Computed values

Compound  Symmetry  System  Method  Result
Ti4AuN3  P63/mmc, No. 194  -  HSE06  electronic DOS in a window of about ±0.4 eV centered on the Fermi energy 0.305 states/eV per atom; G_VRH 119.2 GPa; E_VRH 306.2 GPa; single-crystal elastic constant C11 433.3 GPa; single-crystal elastic constant C12 137.9 GPa; single-crystal elastic constant C13 144.4 GPa
La2Rh3ZnSi4  P-4m2, No. 115  -  HISS  electronic DOS in a window of about ±0.4 eV centered on the Fermi energy 0.471 states/eV per atom
Ca4Al3Si  Pmm2, No. 25  As substituting for Si, site fraction 1/4  PBEsol  electronic DOS in a window of about ±0.4 eV centered on the Fermi energy 0.591 states/eV per atom
SrPtAgGa2  Cmme, No. 67  Li substituting for Ag, site fraction 1/6  r²SCAN  electronic DOS in a window of about ±0.4 eV centered on the Fermi energy 0.507 states/eV per atom